crystal & space group & theory & electronic DOS in a window of about ±0.2 eV centered on the Fermi energy [states/eV per atom] \\
\hline
TiGaSb & P4/nmm & DFT (LDA) & 0.831 \\